Formula & Symmetry & Method & EFG tensor eigenvalue Vzz for Cd [×10²¹ V/m²] & Quadrupole asymmetry parameter for cadmium & EFG tensor eigenvalue Vzz for O [×10²¹ V/m²] & Quadrupole asymmetry parameter for oxygen & abs(CQ) for O [MHz] & Highest O NQR frequency [MHz] \\
\hline
CdBr2·2H2O & C2/m & r2SCAN+rVV10 & -2.40 & 0.48 & -16.4 & 0.60 & 10.2 & 2.87 \\